Calculated properties

formula & space group & system & method & remark & result & experiment \\
\hline
Zr2ScCo3 & Immm & - & r²SCAN & - & near-Fermi-level density of states (DOS, window half-width ≈ 0.2 eV) 0.737 states/eV per atom & - \\
Ba2LaSbO6 & P4/mmm & - & MACE-MPA-0 (machine-learned potential) & - & arithmetic mean of the Voigt and Reuss shear moduli 50.76 GPa; Hill-averaged Young's modulus 130.5 GPa; elastic stiffness coefficient c11 191.5 GPa; elastic stiffness coefficient c12 56.87 GPa; elastic stiffness coefficient c13 51.57 GPa; elastic stiffness coefficient c33 209.1 GPa & - \\
Bi4SSeTe4 & Cm & - & r2SCAN+D3(BJ) & - & mean atomic volume 32.3 Å^3/atom & - \\
AuCd4 & I4/mmm & - & PET-MAD-S 1.6 (machine-learned potential) & - & mean atomic volume 20.4 Å^3/atom & - \\
CuGeO3 & P21/c & +3% biaxial strain in the (001) plane & r²SCAN & - & near-Fermi-level density of states (DOS, window half-width ≈ 0.4 eV) 0.474 states/eV per atom; E(ε) − E(0) 12.37 meV/atom; mean in-plane stress (negative in compression) 6.108 GPa & - \\
Mg4S2SeTe & P3m1 & -1% biaxial strain in the (0001) plane & GGA-PBEsol & - & (0001) out-of-plane strain 1.069 % & - \\
HgRhSi2 & P4/nmm & - & r²SCAN & - & formation energy from the elements -0.10 eV per atom & - \\
BaVMnP2 & I-4m2 & -0.75% biaxial strain in the (001) plane & HSE & doubtful & near-Fermi-level density of states (DOS, window half-width ≈ 0.2 eV) 0.168 states/eV per atom; spin polarization around the Fermi energy -96.69 %; maximum spin magnetic moment on a single atom 3.760 μB & - \\
Pt8Cu & I4/mmm & - & LDA & - & near-Fermi-level density of states (DOS, window half-width ≈ 0.2 eV) 1.326 states/eV per atom & - \\
dizirconium carbide (Zr2C) & P-3m1 & - & GGA-PBEsol & - & near-Fermi-level density of states (DOS, window half-width ≈ 0.2 eV) 0.696 states/eV per atom; Fermi velocity averaged over the Fermi surface 2.886 10⁵ m/s & - \\
TiRh7 & Fm-3m & -2% biaxial strain in the (110) plane & GFN1-xTB (tight binding) & - & E(ε) − E(0) 13.45 meV/atom; mean in-plane stress (negative in compression) -7.894 GPa & - \\
BaSrPb2S4 & P2/m & on the lattice of BaSrPb2Se4 & HSE & - & computed minimum direct energy gap 2.464 eV & - \\
CaWF6 & Fm-3m & - & GGA-PBEsol & - & formation energy from the elements -2.86 eV per atom & - \\
BaCrPO6 & P312 & - & GGA-PBEsol & - & formation energy from the elements -2.31 eV per atom & - \\
Al3B2As4Sb & Cm & - & GW (G0W0 from r2SCAN) & - & computed energy gap 1.57 eV & - \\
Hf2TaB6 & P6/mmm & - & HSEsol & - & near-Fermi-level density of states (DOS, window half-width ≈ 0.2 eV) 0.153 states/eV per atom & - \\
Ga7N3As3Sb & Imm2 & +2% uniaxial strain along [100] & r²SCAN & - & a-axis lattice constant 3.740 Å; lattice parameter b 3.684 Å; c lattice constant 36.66 Å; calculated density 5.763 g/cm^3; nearest-neighbor distance averaged over all atoms 2.223 Å; shortest As–neighbor distance in the first coordination shell 2.381 Å & - \\
sulfur (S) & P-1 & - & HSE12s & - & computed energy gap 3.32 eV & S (orthorhombic, Fddd): band gap = 2.6 eV \\
Fe2Pt2PdNi2 & C2/m & -0.5% uniaxial strain along [001] & PBEsol+DMFT & - & computed energy gap 0.00 eV & - \\
Co4N & Pm-3m & +2% uniaxial strain along [001], other dimensions held & GGA-PBEsol & - & nearest-neighbor distance averaged over all atoms 1.994 Å; shortest N–neighbor distance in the first coordination shell 1.835 Å; longest N bond length in the first coordination shell 1.871 Å & - \\
pentaniobium trisilicide (Nb5Si3) & I4/mcm & -3.6% biaxial strain in the (110) plane, other dimensions held & GGA-PBEsol & - & near-Fermi-level density of states (DOS, window half-width ≈ 0.4 eV) 0.410 states/eV per atom; E(ε) − E(0) 69.01 meV/atom; mean in-plane stress (negative in compression) -21.11 GPa & - \\
Be3CdHg3S7 & R3m & -0.5% uniaxial strain along [0001] & r²SCAN & - & computed minimum direct energy gap 0.658 eV & - \\
YFeGa & P4/nmm & - & PET-OMAD-S (machine-learned potential) & - & mean atomic volume 18.3 Å^3/atom & - \\
Sc2ZrIn & P4/mmm & - & WC & - & mean atomic volume 22.4 Å^3/atom & - \\
Cd4SnO5 & I4 & - & GGA-PBEsol & - & mean atomic volume 13.5 Å^3/atom & - \\
In9Al3O2 & P-3m1 & - & GGA-PBEsol & - & formation energy from the elements -0.11 eV per atom & - \\
C22H12S4 & P-1 & at 4 GPa & SCC-DFTB+LJ (tight binding) & doubtful & direction-averaged hole mass m_h (harmonic mean) 3.535 m_0 & - \\
karrooite (magnesium dititanate) & Cmcm & - & GGA-PBEsol & doubtful & average electron effective mass 1.77 m_0 & - \\
Zr4NO & Pmmm & - & r²SCAN & - & mean atomic volume 16.1 Å^3/atom & - \\
CaCu4In2Sn & R-3m & - & HSEsol+SOC & - & near-Fermi-level density of states (DOS, window half-width ≈ 0.2 eV) 0.333 states/eV per atom & - \\
Nb4Ta3Mo2 & P-3m1 & at 6 GPa & r²SCAN & - & computed energy gap 0.00 eV & - \\
Zr2CrN & P63/mmc & - & PET-OMat-S (machine-learned potential) & not the ground state & formation energy from the elements -0.65 eV per atom & - \\